First-principles data

We ran PBEsol on N solute atom in the [001]-tilt Σ5 (210) symmetric grain boundary of bcc W (one solute atom per 0.90 nm²) (remark: only its sign in r2SCAN was checked against measurements) and found that its Δ(2γ_int) per solute atom in the Rice-Wang model, solute at its most stable site on either fracture surface (negative = embrittling) is -1.02 eV.